Calculated properties

| formula | symmetry | method | valence-band separation E_v1 − E_v2 [eV] |
|---|---|---|---|
| LiHoS2 | R-3m | r²SCAN | 0.05 |
| Fr3KTe2O8 | P-3m1 | r²SCAN | 0.00 |
| NaLiPbBr4 | Imma | r2SCAN+rVV10 | 0.12 |
| Na3PrTb2Te6 | C2/m | r2SCAN+rVV10 | 0.00 |
| FrK2Cu3P2 | R-3m | r2SCAN+rVV10 | 0.00 |
| CaP2 | P21/c | r²SCAN | 0.22 |
| Na2SnBr6 | P-31m | r2SCAN+rVV10 | 0.03 |
| Ag2Pb2US6 | C2/m | r2SCAN+rVV10 | 0.14 |
| SrMgCdBr6 | P-31c | r2SCAN+rVV10 | 0.00 |
| CaAu2O4 | I41/a | r²SCAN | 0.00 |
| C4H11NO3S | P21/c | r2SCAN+rVV10 | 0.00 |
| Cs2MgBe2S4 | C2/m | r²SCAN | 0.04 |
| C15H12ClNO5 | P-1 | r2SCAN+rVV10 | 0.00 |
| Na3Ce2NpN6 | C2/m | r²SCAN | 0.11 |
| LiCu3O2 | Ibam | r²SCAN | 0.08 |
| Ca3SbN | P63/mmc | r²SCAN | 0.39 |